crystal, space group, theory, result
rhombohedral Sc3S2, R-3m, r2SCAN+rVV10, magnetic moment per atom 0.2 Bohr magnetons per atom
Ba2Sn3O8, C2/m, an optimally tuned hybrid (PBE-based), tuned SR EXX fraction 25.3 %; spatial spread of the Wannier orbital on which the hybrid functional is tuned 1.08 Å²